{"compound": "Si-N bond breaking by H2O (aqueous, Si3N4 cluster model Si(NH₂)₂F-N(SiH₃)₂)", "system": "neat H₂O, 3 added explicit H₂O, associative route other than the lowest-lying one located", "method": "LC-ωPBE-D3(BJ)/SMD//B3LYP-D4", "remark": "this method missed its lab check; ωB97M-V's Si-N barriers are far below those from measured etch rates", "Gibbs free energy barrier at 25 °C (largest rise from the reactants or any preceding minimum) [kJ/mol]": 70.5}
{"compound": "reaction of the OH⁻ ion with Ge(SiH₃)F₂-H (a cluster model of SiGe) in water that breaks the Ge-H bond", "system": "extra explicit waters: 3, etchant: 1 M, mechanism: associative, path: alternative to the lowest found", "method": "DLPNO-CCSD(T)/CBS//B3LYP-D4 plus ωB97M-V/SMD solvation", "remark": "this method missed its lab check; rough, as a constrained structure stands in for a saddle; ωB97M-V's barriers for Ge and SiGe are far above those from measured etch rates", "Gibbs free energy barrier at 25 °C (largest rise from the reactants or any preceding minimum) [kJ/mol]": 141.1}